We ran r2SCAN meta-GGA on ReIrB2 (P-6m2, hexagonal) (spin-unpolarized) and found that its ΔEf is -0.26 eV atom⁻¹.
When Ti3BeO (Cmcm, orthorhombic) is calculated with r2SCAN meta-GGA, the ΔEf is -1.29 eV atom⁻¹.
We ran r2SCAN meta-GGA on LiScVO4 (Cmcm, orthorhombic) and found that its ΔEf is -2.96 eV atom⁻¹.
When Mo2O5 (Cmmm, orthorhombic) is calculated with r2SCAN meta-GGA, the ΔEf is -2.07 eV atom⁻¹.
We ran r2SCAN meta-GGA on Mg2NbN3 (Cmme, orthorhombic) and found that its ΔEf is -1.18 eV atom⁻¹.
When InSbO3 (P21/c, monoclinic) is calculated with r2SCAN+rVV10, the ΔEf is -1.54 eV atom⁻¹.
We ran GGA-PBEsol on HfTiMn3SiH3 (P63mc) and found that its ΔEf is -0.43 eV atom⁻¹.
When Pd2C (Pnnm, orthorhombic) is calculated with r2SCAN meta-GGA, the ΔEf is 0.43 eV atom⁻¹.
When Co2Ni3In (P21/m, monoclinic) is calculated with r2SCAN meta-GGA, the ΔEf is 0.06 eV atom⁻¹.
We ran r2SCAN meta-GGA on SrCa2LaLuFe2Nb2As2N6S (I4mm, tetragonal) and found that its ΔEf is -1.36 eV atom⁻¹.
We ran r2SCAN meta-GGA on MoPd5Te (P4/mmm, tetragonal) and found that its ΔEf is -0.06 eV atom⁻¹.
When MnTiO4 (Pmn21) is calculated with r2SCAN+U, the ΔEf is -2.56 eV atom⁻¹.